Calculated properties

[r²SCAN with HSE06 band edges] PtSi on amorphous Al2O3 (remark: a learned potential made the glass; doubtful): hole Schottky barrier = 3.88 eV
[r²SCAN+rVV10] hexagonal YGa2 (11-20) on top of low-pressure Mg3BN3 (10-10): smallest cross-interface atomic separation = 1.97 Å, interfacial dipole = 1.54 eV
[r²SCAN+rVV10] W (110) on a wolframite-structured MgWO4 (010) substrate (remark: this method failed a lab check: a work of adhesion's change between two substrates): ideal work of separation (W_sep) = 1.17 J/m2, min(W_sep, 2γ_metal) = 1.17 J/m2, equilibrium wetting angle θeq = 134 °
[r²SCAN+rVV10 with HSE06 band edges] bilayer with Ca(OH)2 on top of GeS: conduction band offset of the top layer with respect to the bottom layer = 1.99 eV
[r²SCAN+rVV10] Ta (110) on a B-type pentoxide-structured Ta2O5 (110) substrate (remark: this method failed a lab check: a work of adhesion's change between two substrates): ideal work of separation (W_sep) = 2.00 J/m2, min(W_sep, 2γ_metal) = 2.00 J/m2, equilibrium wetting angle θeq = 108 °
[r²SCAN+rVV10] CuAu-I-type MnPt (101) on top of tetragonal MnPd (101): separation work = 4.03 J/m2, smallest cross-interface atomic separation = 2.68 Å, contact potential across the interface = 0.257 eV
[r²SCAN+rVV10 with HSE06 band edges] Sb (0001) on a rock salt-structured KBr (110) substrate: electron Schottky barrier = 3.24 eV
[HSE06 + SOC] Ge/ZnxMg1−xS (x = 0.125) heterojunction, coherently strained to (110)-oriented Ge (remark: this method failed a lab check: barrier for electrons): conduction band offset of the second layer with respect to the first layer = 0.434 eV
[r²SCAN+rVV10] monoclinic TiS3 (001) on top of cubic Si (100), coincidence cell 3: smallest cross-interface atomic separation = 2.08 Å, interfacial dipole = 0.589 eV
[r²SCAN] Mn2Fe3Al3 [Immm, orthorhombic]: largest local moment = 3.37 μ_B, μ_0M_s = 0.00 T, magnitude of the spin polarization at the Fermi level = 0.00 %
[r²SCAN+rVV10] cubic InP (100) on top of hexagonal YCuO2 (11-20): separation work = 1.13 J/m2, smallest cross-interface atomic separation = 2.17 Å, interfacial dipole = 1.44 eV
[r²SCAN+rVV10] cubic CoSi (100) on top of tetragonal AgGaSe2 (101) (remark: this method failed a lab check: work of separation): separation work = 1.31 J/m2
[r²SCAN+rVV10 with HSE06 band edges] film of antifluorite Na2O (111) on α-CaF2 (111): valence band offset of the film with respect to the substrate = 4.13 eV, conduction band offset of the film with respect to the substrate = -1.77 eV
[r²SCAN+rVV10] Zn(0001) on Zr-ended Zr2SnC(0001) (211 MAX structure): ideal work of separation (W_sep) = 2.95 J/m2, min(W_sep, 2γ_metal) = 1.15 J/m2, equilibrium wetting angle θeq = 0 °, interlayer distance at the interface = 2.41 Å
[r²SCAN+rVV10] orthorhombic BiNbO4 (110) on top of cubic BAs (110): separation work = 1.90 J/m2, smallest cross-interface atomic separation = 1.41 Å, interfacial dipole = -1.06 eV
[r²SCAN+rVV10 with HSE06 band edges] film of rhombohedral SmSI (0001) on rhombohedral NaScO2 (10-14) (remark: 4f levels left out): valence band offset of the film with respect to the substrate = -0.581 eV, conduction band offset of the film with respect to the substrate = -3.19 eV
[r²SCAN+rVV10] P4/nmm SrTiN2(001) on I-4 Cu2ZnSnS4(100): separation work = 0.659 J/m2, smallest cross-interface atomic separation = 2.95 Å, interfacial dipole = -2.26 eV
[r²SCAN+rVV10] cubic ScN (100) on top of t-ZrO2 (001): separation work = 1.85 J/m2, smallest cross-interface atomic separation = 2.05 Å, interfacial dipole = -1.55 eV
[r²SCAN] ordered Nb5Sn1.5Ge1.5 [Fmm2, orthorhombic]: ρ = 8.70 g/cc, energy relative to competing phases = 11 meV atom⁻¹, energy of cohesion = 5.73 eV/atom, DOS at the Fermi level = 0.49 per eV per atom
[HSE06 with r²SCAN's spin-orbit shift] bilayer with MoSTe on top of PtSTe: calculated energy gap of the bottom layer = 1.23 eV, calculated energy gap of the top layer = 1.49 eV
[r²SCAN] LuNi2B2C [I4/mmm]: volume = 10 Å^3/atom
[r²SCAN with HSE06 band edges] TlSi on amorphous Al2O3 (remark: a learned potential made the glass; doubtful): hole Schottky barrier = 4.27 eV
[r²SCAN+rVV10 with HSE06 band edges] B1 LaBi (100)/B3 AlSb (110) stack (remark: this method failed a lab check: a barrier's change between two metals on one substrate): electron Schottky barrier = 0.907 eV, hole Schottky barrier = 0.647 eV
[r²SCAN+rVV10] tetragonal NbRu (101) on top of trigonal SrMg2As2 (0001), coincidence cell 2: smallest cross-interface atomic separation = 2.65 Å, interfacial dipole = 1.77 eV